| formula | symmetry | method | calculated band gap [eV] |
|---|---|---|---|
| rhombohedral Ba3Sb2O8 | R-3m | DD-RSH-CAM with spin-orbit coupling | 6.41 |